Simulation summary

MgO (Fm-3m), F on O's site next to interstitial H, charge 0, C3v symmetry, local vibrational mode: the highest of 2, 2-fold degenerate by r2SCAN => proportion of the vibrational mode's kinetic energy localised on the hydrogen of the defect 0.97
amorphous In-Ga-Zn oxide (In:Ga:Zn = 10:1:1), 19 non-hydroxyl O atoms (those within 4 Å of the defect) at an O vacancy holding two H (charge +2; as one H on metal and a hydroxyl; the missing O was bonded to 2 In and 1 Ga; nearest metals Ga at 1.8 Å, In at 2.0 Å, In at 2.3 Å, In at 3.2 Å and In at 3.5 Å) by r2SCAN (remark: not checked against measurements; a learned potential made the glass; without the cell's charged background, about 0.2 eV higher per unit of positive charge) => initial-state ⟨EB(defect) − EB(no defect)⟩ for the O 1s level of the same atoms 0.16 eV
gas-phase dissociation PH(NEt2)2⁺ → PH(NEt2) + NEt2⁺ (rearranged) by ωB97M-V//ωB97X-D3(BJ) (remark: not checked against measurements) => energy of dissociation at 0 K 0.82 eV
RuOF4 adsorbed on Si-precovered Ru(0001) with 11.8 Si atoms per nm², A = 1.02 nm² by RPBE//rev-vdW-DF2 (remark: the same calculation in rev-vdW-DF2 missed its lab check on clean surfaces; the surface itself rearranges; an adsorbed state may be short-lived; it may split as it lands; the layer has a lower arrangement that the search missed) => E_ads (negative if bound) -5.79 eV, change in adsorbate binding energy from the clean surface (positive = weakened, negative = strengthened) -2.81 eV
Nb_Mg-doped MgZnO2 (Pmc2_1, 3.12% of Mg sites, 6.6×10^20 cm^-3), ordered alloy, neutral dopants in a periodic supercell, undoped r2SCAN lattice parameters, without SOC by r2SCAN (remark: not checked against measurements) => average energy above EV of the second-lowest majority-spin Nb d-derived level in the CB 4.99 eV, minimum energy of the second-lowest majority-spin Nb d band within the conduction band, measured from the valence-band edge 4.85 eV, maximum energy of the second-lowest majority-spin Nb d level within the conduction band above the VBM 5.44 eV, filling of the second-lowest majority-spin Nb d level in the conduction band 0.0 %, Nb character of the second-lowest majority-spin Nb d resonance in the conduction band 56 %
product adduct in the gas-phase ligand-exchange reaction of NbH2Cl3 with AlH3 to give NbH3Cl2 and AlH2Cl, multiplicity: singlet by PBE0-D3(BJ)//ωB97X-D3(BJ) (remark: not checked against measurements) => enthalpy relative to the separated reactants at 298 K -150.4 kJ/mol
quartz (SiO2) (P3_221, trigonal), complex formed by a S atom occupying an O lattice site and a Zr atom occupying a Si lattice site, total spin moment of 0 μB in the +2 charge state and 1 μB in the +1 charge state, with a metastable structure in the +2 charge state by DD-r2SCAN (remark: it has rearranged away from the named sites; a lower electronic state was found; such values missed their lab check) => structural relaxation energy of the q = +2 state from the atomic positions of the q = +1 state 2.55 eV, structural relaxation energy of the q = +1 state from the atomic positions of the q = +2 state 3.99 eV
polar orthorhombic HfO2 (space group 29) with cation-site Er at 6.25% and compensating O vacancies on 1.56% of the O sublattice, uniform switching with polar-spacer interchange, (111) film, ε_biax = +2%, one quasirandom Hf30Er2O63 cell by HSE06 on r2SCAN+rVV10 geometries (remark: another path to the same state is lower; 4f levels left out) => calculated electronic band gap (at the transition state) 5.1 eV
CH2 adsorbed on the Rh(111) surface with 1.9 preadsorbed acetylacetonate ligands per nm², 1.57 nm² cell, acac: acetylacetonate by rev-vdW-DF2 => minimum adsorbate–surface C–Rh distance 2.01 Å, minimum adsorbate–surface H–Rh distance 1.89 Å, longest carbon-hydrogen bond length in the adsorbate 1.17 Å
2H-WSe2 (P63/mmc) doped on the Se site to S/(S + Se) = 6.25% (2.0×10²¹ cm⁻³), layered crystal in bulk form, neutral dopant superlattice, r2SCAN+rVV10 cell parameters of the undoped host, SOC excluded by TASK on r2SCAN+rVV10 geometries (remark: not checked against measurements) => host-band free-carrier count per dopant 0.00
the gas-phase oxygen transfer Pt(CH2CHCH2)2 + N2O → PtO(CH2CHCH2)2 + N2 by transition-state theory with Eckart tunneling on ωB97M-V//ωB97X-D3(BJ) (remark: this method missed its lab check on rates; a far lower saddle may exist) => log₁₀ reaction probability per collision (100 °C, high-pressure limit) -30.5, log₁₀ reaction probability per collision (200 °C, high-pressure limit) -24.6, log₁₀ reaction probability per collision (300 °C, high-pressure limit) -20.8, log₁₀ reaction probability per collision (400 °C, high-pressure limit) -18.1
metastable Al-terminated θ-CuAl2(001)/Ta-terminated WC-type TaN(0001) coincidence interface with Si substituting for Al, 1 solute per 1.08 nm², 3:15 surface unit cell match, twist angle 15°, TaN strain 0.1% and -3.7% by r2SCAN (remark: this method missed its lab check; an idealized interface, with no sites tried inside the TaN; the clean interface may be only metastable; the fracture surfaces are metastable; the host has moments that may be an artifact; the conductor would break within itself first) => change in Griffith work of interfacial separation per solute atom (Rice-Wang, negative if embrittling), solute on the TaN fracture surface -0.73 eV, solute-induced change in the work of separation per unit area, with the solute left on the TaN fracture surface -0.11 J/m2
reaction H2* + Cl* → HCl* + H* on Si-terminated tetragonal MoSi2(112) precovered with 8.1 Cl per nm², A = 1.24 nm² by r2SCAN+rVV10//rev-vdW-DF2 (remark: the same calculation in rev-vdW-DF2 missed its lab check on clean surfaces' barriers; the surface itself rearranges; the layer rearranges into a lower form than its reference; the layer has a lower arrangement that the search missed; may include a further rebuilding of the surface) => activation barrier with respect to the separately adsorbed reactants 1.23 eV, reverse reaction barrier with respect to separately adsorbed products 1.34 eV
a-InZnO (In:Zn = 5:1), In atom (with a share of the trapped electrons; neighbours O at 2.07, 2.15, 2.26, 2.33 and 2.37 Å; nearest metal In at 2.89 Å; 4.11 Å from the defect) at interstitial H (charge -1; as a hydroxyl; nearest metals In at 2.5 Å, In at 2.5 Å, In at 2.6 Å, In at 2.9 Å and In at 2.9 Å) by r2SCAN (remark: not checked against measurements; a learned potential made the glass; the structure isn't a minimum in HSE06; it may ionize in a larger cell; metals trap two of the electrons, and in HSE06 such forms are almost never as stable as charge +1; includes a lasting rearrangement of the glass; without the cell's charged background, about 0.2 eV higher per unit of positive charge; with the core hole its sign may differ) => In 1s XPS binding energy shift (initial-state approximation) referenced to the mean of all In sites in the defect-free film 0.39 eV, defect-induced initial-state shift in the In 1s binding energy of the same atom 0.23 eV
a parallel bilayer of CdCl2 on HfSe2 in AbC AbC stacking, sites lettered from the bottom, anions in capitals, strained to a common lattice by LDA (remark: not checked against measurements) => valence band maximum with respect to the top-surface vacuum level -5.551 eV, CBM energy referenced to the top-surface vacuum level -5.176 eV
substitutional N on an O site with added H near the amorphous Al2O3/amorphous InGaZnO4 interface, distance from interface 2 into the amorphous InGaZnO4: 6.6 Å by HSE06 (remark: one site in one model; a metastable level; the glass itself may hold the carrier; the passivant doesn't stay bonded at the defect; includes a wider rearrangement of the stack; an unsure charge correction; its depth differs with its charge; this method missed its lab check) => (+3/+2) charge transition level above the VBM of amorphous InGaZnO4 0.77 eV
a-In–Ga–Zn–O with cation ratio In:Ga:Zn = 2:3:1, In atom (bonded to 6 O; 2.58 Å from the defect) at interstitial H (charge -1; as a hydroxyl; nearest metals Ga at 2.4 Å, Ga at 2.5 Å, In at 2.6 Å, Ga at 2.8 Å and In at 3.2 Å) by r2SCAN (remark: not checked against measurements; a learned potential made the glass; the structure isn't a minimum in HSE06; metals trap two of the electrons, and in HSE06 such forms are almost never as stable as charge +1; without the cell's charged background, about 0.2 eV higher per unit of positive charge; with the core hole its sign may differ) => In 1s XPS binding energy shift (initial-state approximation) referenced to the mean of all In sites in the defect-free film -0.27 eV, defect-induced initial-state shift in the In 1s binding energy of the same atom 0.42 eV
MoCp(CO)2(NO)/purge/O2/purge sequence for thermal ALD of Mo on Mo(111), doses: 10 Pa for 2 s then 100 Pa for 10 s, with 5 s purges by a mean-field microkinetic model on RPBE//rev-vdW-DF2 (worse than guessing on published processes) (remark: this model missed its lab check; the growth of metal is probably false, as such processes give oxides; the precursor already loosens a ligand as it lands; the model has no sink for the precursor's carbon, so any that stays limits growth; saturation is unsure, as dense layers rebuild the surface; no growth of Mo; that may be false, as this functional puts deposition too far uphill) => net areal density of Mo atoms added per cycle at 400 °C 0.14 atoms/nm²
vacuum-separated ZrO2 (011) slab containing 8 cation planes and constructed from the non-centrosymmetric orthorhombic structure (space group Pca2_1), c as the polar axis, uptake of 1 H2O per surface in a 38 Å² cell by r2SCAN+rVV10 (remark: not checked against measurements; the bare film is only metastable; it may have no barrier to the lower form; sensitive to the arrangement of H; only metastable) => shift in bulk-based ionization potential from the bare-slab value (averaged over both surfaces) 0.70 eV
zinc-blende GaAs (F-43m, cubic), complex formed by a Se atom occupying an As lattice site and a vacant As site, total spin moment of 1 μB in the -1 charge state and 0 μB in the -2 charge state, with a metastable structure in the -1 charge state by r2SCAN (remark: one charge is never the lowest (negative U); the same atoms are lower as another defect; it has rearranged away from the named sites; such values missed their lab check) => photoluminescence linewidth at 0 K for recombination of a conduction-band electron with the defect in charge state -1 0.11 eV, free-to-bound emission linewidth at 0 K (hole capture in charge state -2) 0.08 eV
bare monoclinic HfO2(001), surface Hf atom (bonded to 4 O, and to N of the adsorbate; 0.8 Å below the adsorbate-free surface's top heavy atom) beside intact adsorbed HfCp(NMe2)3, coverage 0.95 per nm² by r2SCAN on r2SCAN+rVV10 geometries (remark: the surface is metastable, as it has a lower form; partly dissociated, with a bond stretched by over 18%; a bond of the surface opens; less sure, as electrons probably drifted into a level that the hole pulls down) => atoms-in-molecules (AIM) charge on Hf with the core vacancy present and its charge counted 2.62 e
a-InZnO (In:Zn = 1:5), O atom (bonded to 4 Zn; 3.36 Å from the defect) at an O vacancy (charge 0; the missing O was bonded to 4 Zn; nearest metals Zn at 1.7 Å, Zn at 1.8 Å, Zn at 1.9 Å, Zn at 2.1 Å and Zn at 3.2 Å) by r2SCAN (remark: not checked against measurements; a learned potential made the glass; it may ionize in a larger cell; with the core hole its sign may differ) => O 1s XPS binding energy shift (initial-state approximation) referenced to the mean of all O sites in the defect-free film 0.06 eV, defect-induced initial-state shift in the O 1s binding energy of the same atom -0.04 eV
zinc-blende InP (F-43m, cubic), complex formed by a Sn atom occupying an In lattice site and an interstitial H atom, charge 0, atom: P with 1 H at 1.44 Å, 3 In at 2.55 Å and 1 Sn at 3.11 Å, 1.4 Å from the defect by r2SCAN ΔSCF (remark: such values missed their lab check, which had only other elements; one k-point can split like atoms by about 0.3 eV) => P 2p core-electron binding energy shift (ΔCEBE) relative to the pristine lattice 0.26 eV, P 2p BE shift due to initial-state effects, relative to the perfect lattice 0.05 eV, screening contribution to the P 2p binding-energy shift with respect to the pristine crystal 0.21 eV
amorphous Ga-Zn oxide (Ga:Zn = 2:1), O atom (bonded to 2 Ga and 1 Zn at 1.83 to 1.98 Å) (the higher in coupling of 2 such), defect-free, quenched sample 8 by r2SCAN with semicore states (remark: such values missed their lab check; a learned potential made the glass) => ¹⁷O quadrupolar coupling constant C_Q 5.49 MHz